Computed values

Compound & Space group & Theory & Mean distance from the Sn site to its 6 nearest neighbours [Å] \\
\hline
Sn4S3Te & C2/m & r2SCAN & 2.984 \\
VSnS3Se & Pm & r2SCAN+rVV10 & 2.589 \\
SnZnY2O6 & C2/m & HSE06 & 2.054 \\
IrSnSr2O6 & C2/m & r2SCAN & 2.055 \\
MnSn2Se3S3 & Cm & rVV10 & 2.669 \\
HfZrSn2Se2Te6 & Pm & rev-vdW-DF2 & 2.935 \\
Pt2VSnSe8 & P2/m & r2SCAN+rVV10 & 2.678 \\
SnCdSi2O7 & C2 & r2SCAN & 2.061 \\
BiSnSbTe4 & P2_1/m & r2SCAN+rVV10 & 3.146 \\
SnHf2Se4Te2 & C2/m & r2SCAN+D3(BJ) & 2.725 \\
Pt3SnS8 & C2/m & r2SCAN+rVV10 & 2.548 \\
SnIn2Br2I4 & C2/m & HSE06 & 2.783 \\
SnZrS2Se2 & C2/m & r2SCAN+D3(BJ) & 2.628 \\
Sn3Mg2O8 & C2/m & r2SCAN & 2.076 \\
SnGeO4 & P21/c & r2SCAN & 2.051 \\
MgSnSi2O7 & C2 & r2SCAN & 2.066 \\